Calculated properties

- ordered Mg0.8Hg0.2S (R3m), La replacing Hg, in the growth that favours it most: r²SCAN with HSE06 band edges (remark: further charges may be stable) formation energy ΔEf with the Fermi level at the center of the bandgap 1.39 eV
- X1-Lu2SiO5, neutral missing Si atom, Si-rich: r²SCAN net moment change 0.0 μB
- NiBi3 (Pnma), dilute Al solute: r²SCAN+rVV10 (remark: it replaces Bi; with a chemical potential of 0.0 eV for the replaced atom) enthalpy of dissolution of the solute from its elemental form -0.14 eV
- ordered Ca3SbAs0.5P0.5 (P21/c), H in an interstitial position: r²SCAN+rVV10 with HSE06 band edges (1+/1−) defect level above the top of the valence band 0.54 eV, (1+/1−) defect level below the bottom of the conduction band 1.15 eV